an N dangling bond (backed by two Si) with added CH3 near the interface of Si4O5N2 on Si(001), 4.5 Å into the amorphous Si4O5N2 from interface 2
functional: HSE06
remark: one site in one model; the site was built around H, so may be tight; a lower structure may be missing; not checked against measurements
CH₃-radical binding energy (bound if >0), q = 0 before and after binding: 3.63 eV
binding energy relative to the gas-phase CH₃ radical (positive when bound), Fermi energy at the VBM of Si: 3.29 eV
energy to remove the bound CH₃ as a free radical, with EF at mid-gap of Si: 2.72 eV
binding energy (positive if bound) relative to a free CH₃ radical, Fermi level at the CBM of Si: 2.16 eV

amorphous In-Ga-Zn-O (In:Ga:Zn = 1:4:1), O atom (bonded to 3 Ga; 2.73 Å from the defect) at an O vacancy (charge 0; the missing O was bonded to 3 Ga; nearest metals Ga at 1.4 Å, Ga at 1.7 Å, Ga at 2.0 Å, Ga at 3.3 Å and Ga at 3.7 Å)
functional: r2SCAN
remark: such values missed their lab check; a learned potential made the glass; includes a lasting rearrangement of the glass
C_Q (e²qQ/h) of ¹⁷O: 7.06 MHz
EFG asymmetry parameter η: 0.24

Si–N bond cleavage by aqueous HF₂⁻ in the silicon nitride cluster model Si(OH)₃-NH₂, associative pathway, 4 additional explicit waters, etchant concentration 1 mol/L
functional: DLPNO-CCSD(T)/CBS//B3LYP-D4 plus ωB97M-V/SMD solvation
remark: this method missed its lab check; the change with temperature is unreliable; ωB97M-V's Si-N barriers are far below those from measured etch rates
base-10 logarithm of the per-bond Eyring rate in s⁻¹ at 80 °C and an etchant concentration of 1 mol L⁻¹: 6.5

CO2 adsorbed on Ru/Si-terminated CsCl-type RuSi(110) precovered with 12.3 O per nm², 0.97 nm² cell
functional: optB88-vdW//rev-vdW-DF2
remark: the same calculation in rev-vdW-DF2 missed its lab check on clean surfaces; the surface itself rearranges; the layer has a lower arrangement that the search missed; the search may have missed a lower arrangement of the layer; may include a further rebuilding of the surface
ΔE_ads (negative for stable adsorption): -0.32 eV
ΔE_ads relative to the clean surface (positive = weaker adsorption): -0.11 eV

amorphous In-Ga-Zn oxide (In:Ga:Zn = 3:1:2), O atom (bonded to 2 In and 2 Zn; 2.97 Å from the defect) at an O vacancy holding one H (charge -1; as H on metal; the missing O was bonded to 3 In and 1 Ga; nearest metals In at 2.0 Å, Ga at 2.1 Å, In at 2.2 Å, In at 2.2 Å and Zn at 3.3 Å)
functional: HSE06 on r2SCAN geometries
remark: such values missed their lab check; a learned potential made the glass; it may ionize in a larger cell; metals trap two of the electrons, and in HSE06 such forms are almost never as stable as charge +1
C_Q (e²qQ/h) of ¹⁷O: 2.57 MHz

rutile GeO₂ (P4₂/mnm), substitutional gold on the germanium site (Au(Ge)), charge 0, spin 1/2, about C2h symmetry, nucleus: O with 2 Ge at 1.82 to 1.84 Å and 1 Au at 2.10 Å, 2.1 Å from the atom with the most spin, mean of 2 alike
functional: r2SCAN on HSE06 geometries
¹⁷O CQ: 8.39 MHz
net spin within the atom's Voronoi cell: 0.195 electrons

α-cristobalite SiO₂(101) surface with 4.9 single silanols/nm², etch step (*NH)SiF(CH3)2 + HF(g) + NH3(g) → *NH2 + NH3(g) + SiF2(CH3)2(g) (HF breaking the last Si-N back bond, with NH3 as the proton's relay), supercell cross-section 1.63 nm²
functional: transition-state theory on HSE06-D3(BJ)//r2SCAN+rVV10 with a CCSD(T) cluster correction
remark: r2SCAN+rVV10 missed its lab check on barriers; a higher saddle may lie on the way; a proton is already shared or passed in the adsorbed state; the products lie above the transition state; this method's largest rise lies between other states
log10 of the rate constant in s⁻¹ for reaction from the adsorbed state at 25 °C: 3.8
log10 of the rate constant in s⁻¹ for reaction from the adsorbed state at 250 °C: 8.1
log10 of the rate constant in s⁻¹ for reaction from the adsorbed state at 600 °C: 10.4

HCHO adsorbed on Rh(111) precovered with 3.0 CH2CHCH2 per nm², 1.01 nm² cell
functional: rev-vdW-DF2
shortest interfacial C–Rh bond, adsorbate C to surface Rh: 2.08 Å
shortest interfacial O–Rh bond, adsorbate O to surface Rh: 2.16 Å
r_max(C–H), adsorbate-internal bonds: 1.11 Å
C–O bond distance in the adsorbate: 1.40 Å

intermediate in the gas-phase exchange of ligands between WOF₄ and AlI₃ to give WOF₃I and AlFI₂, 2S+1 = 1, bonds present: old and new, off-path structure
functional: PW6B95-D3(BJ)//ωB97X-D3(BJ)
remark: not checked against measurements
ΔH(298 K) relative to separated reactants: -84.1 kJ/mol

vacant O site with H and F introduced, near the interface of amorphous SiO₂ on amorphous InGaZnO₄, 2.2 Å into the a-InGaZnO₄ from interface 1
functional: r2SCAN
remark: one site in one model; shallow levels aren't counted
q for E_VBM ≤ EF ≤ E_CBM in a-InGaZnO₄: 2 e

O_i near the a-HfO₂/a-In₂O₃ interface, 1.1 Å into the amorphous In2O3 from interface 2, bonded to 2 In + 1 O at charge +2, bonded to 1 Hf + 3 In at charge -2
functional: TASK
remark: one site in one model; shallow levels aren't counted; includes a wider rearrangement of the stack; the defect moves or rebonds away from this site; its depth differs with its charge
most stable defect charge state with the Fermi energy at the amorphous In₂O₃ valence-band edge: 2 e
stable charge state at the CBM of amorphous In₂O₃: -2 e

CH3C(O)CHCCH2 adsorbed on Al/Cu-terminated η2-CuAl(001) (axes b < c < a)
functional: rev-vdW-DF2
remark: this method missed its lab check
ΔE_ads (negative for stable adsorption): -3.28 eV
formation energy taking CH₄(g), H₂O(g) and H₂(g) as reference states: 3.99 eV

reactant complex of the gas-phase abstraction Ru(CH2CHCH2)2(cod) + OH → Ru(cyclo[CH2CH2CHCHCH2CHCHCH])(CH2CHCH2)2 + H2O, doublet; cod: 1,5-cyclooctadiene
functional: ωB97M-V//ωB97X-D3(BJ)
remark: not checked against measurements
ΔH(298 K) relative to separated reactants: -3.0 kJ/mol

amorphous HfO2 with 6.7 F per nm², C atom (bonded to 2 H, O and C) of intact adsorbed EtOH, coverage 0.84 per nm²
functional: HSE06 ΔSCF on r2SCAN+rVV10 geometries
remark: its lab check passed, but had no case like this; one small patch, and a learned potential made the glass; the surface is metastable, as it has a lower form; a bond of the surface opens
BE(C 1s) relative to E_vac of the surface prior to adsorption (single-line experimental calibration): 292.64 eV

wurtzite AlN with Fe on 8.33% of the cation sites, stress-free, one quasi-random Al44Fe4N48 cell
functional: PBEsol
remark: the gap is narrow, which makes responses unsure
ε⊥(0) relative to c at fixed strain: 8.96
static k value along c at fixed strain: 10.68

AlN(0001) with three NH₂ and one NH₃ per four outermost Al atoms, one on each, Cl atom (in ClF, which has no bond to the surface; bonded to F; accepting 2 H bonds from N) of reacted ClF3 (split into ClF2 (with no bond to the surface) and F (on H)), 1.00 nm⁻² coverage
functional: HSE06 ΔSCF on r2SCAN+rVV10 geometries
remark: not checked against measurements; the slab has an unscreened polarization field; other products may be lower; less sure, as electrons probably drifted into a level that the hole pulls down
Cl 2p3/2 CLS relative to Cl coordinated to 3 F in an isolated ClF₃ molecule: -8.53 eV

unpassivated Ge(100) reconstructed into asymmetric dimers with p(2×2) periodicity, band of the rock of CH3 bonded to C (mixed with the N-C stretch of CH2 bonded to C and N; C-C stretch of CH3 bonded to C; the 2nd highest in wavenumber of 3 such; one mode per cell) at the reacting site after the step Hf(NEtMe)4 → Hf(NEtMe)3* + NEtMe*, supercell cross-section 1.3 nm²
functional: r2SCAN+rVV10
remark: the product may have lower forms
share of the assigned vibration in the band: 25 %

TiN(001)/m-HfO₂(010)/TiN(001) stack with 3.7 extra O atoms per nm², Ti atom (bonded to 6 N at 1.84 to 2.40 Å; bonded to the added N; 0.3 Å outside the electrode's outer plane) at N on O's site (2.1 Å into the monoclinic HfO2(010) from the electrode's outer plane) in a stack
functional: r2SCAN
remark: one small model of the interface
ground-state atoms-in-molecules (AIM) charge on Ti: 2.01 e

restructured amorphous Si₃N₄ with fluorine and NH, one impact of a neutral 35 eV Ar atom, incident along the surface normal, aim point 0.1 Å from the topmost Si, trajectory 0.69 Å from F (0.6 Å above the top) and 0.10 Å from Si (0.8 Å below the top), T = 0 K
functional: PBEsol on r2SCAN geometries
remark: not checked against measurements; a longer run might end differently; one trajectory, not a mean; a learned potential made the glass
net energy change of the relaxed slab plus any departed species at rest, relative to the pristine slab and the free projectile: 2.29 eV

β-Ga₂O₃ (C2/m), substitutional cadmium on the gallium site (Cd(Ga)), 1×10²⁰ cm⁻³ defects of charge -1 on octahedral gallium sites, 300 K, within the RTA, free-carrier scattering omitted
functional: HSE06 (partly with r2SCAN force constants) + T-matrix and Boltzmann transport
remark: the same calculation in r2SCAN missed its lab check on dopants that give free carriers; the defect's scattering is probably a little low
ν at 50% cumulative κL: 2.1 THz
MFP below which phonons contribute 50% of the lattice thermal conductivity: 71 nm

the reaction Ti(N(CH3)2)2Cl2(g) + 4 SiH3N(CH3)2(g) → TiSi2(s) + 6 CH3NCH2(g) + 2 SiH3Cl(g) + 6 H2(g)
functional: r2SCAN+rVV10//rev-vdW-DF2
remark: this method missed its lab check, putting depositions too far uphill
reaction energy without zero-point or thermal corrections: 9.60 eV
ΔG at 200 °C with each gas at 1 bar: 2.87 eV
ΔG at 300 °C with each gas at 1 bar: 1.72 eV
ΔG at 400 °C with each gas at 1 bar: 0.55 eV

W(100) slab, initially bare, with F surface coverage of 30.0 atoms per square nanometre, 0.80 nm^2 surface supercell
functional: r2SCAN+rVV10
remark: a rebuilt layer, which a real surface needn't reach; r2SCAN+rVV10's magnetism here may be an artefact
Bader charge state (average net charge) of newly added F attached to 2 W: -0.69 e
mean F-W bond length for added F bonded to 2 W: 2.105 Å

the gas-phase ligand exchange Ti(CH3)2Cp2 + BH3 → TiH(CH3)Cp2 + BH2CH3
functional: ωB97M-V//ωB97X-D3(BJ)
remark: not checked against measurements
Δ‡H at 298 K (singlet PES, referenced to separated reactants): -5.0 kJ/mol

hydroxylated bixbyite In2O3(111), with 3.4 bridging OH per nm², reaction (O)2InMe* + H2O → (O)2In(OH)* + CH4 (co-reactant's ligand exchange; following O-H* + InMe3 → O-InMe2* + CH4 and then O-H* + O-InMe2* → (O)2InMe* + CH4; the grafted In is bonded to three O of the surface), 1.78 nm² cell
functional: r2SCAN+rVV10
remark: not checked against measurements
adsorption energy of the reactant before it reacts (negative values mean binding): -0.99 eV
E(separated products) − E(separated reactants): -0.26 eV
reaction energy from separated reactants to adsorbed products, before desorption: -0.46 eV
product desorption energy: 0.20 eV